First-principles data

## Zn4Pd4Zr3 in Immm
r2SCAN meta-GGA results
imaginary part of the dielectric constant due to interband transitions at 0.5 eV: 83
imaginary part of the dielectric constant due to interband transitions at 0.75 eV: 59
imaginary part of the dielectric constant due to interband transitions at 1 eV: 43
imaginary part of the dielectric constant due to interband transitions at 1.25 eV: 33
imaginary part of the dielectric constant due to interband transitions at 1.5 eV: 26
imaginary part of the dielectric constant due to interband transitions at 2 eV: 18

## Co6LuGe6 in P6/mmm
r2SCAN meta-GGA results
Lu-5d N(EF) per eV per Lu atom: 0.17
Lu-4f N(EF) per eV per Lu atom: 0.001
Co-3d N(EF) per eV per Co atom: 0.37
Ge-4s N(EF) per eV per Ge atom: 0.009
Ge-4p N(EF) per eV per Ge atom: 0.097

## Al2Ni4TaSc in P4/mmm
r2SCAN meta-GGA results
distance between the nearest nickel and aluminum atoms: 2.53 angstrom
distance between the nearest tantalum and nickel atoms: 2.53 angstrom
distance between the nearest scandium and nickel atoms: 2.65 angstrom

## Ru5MnZr2B2 in P4/mbm
r2SCAN meta-GGA results
magnetic moment per atom: 0.25 Bohr magnetons per atom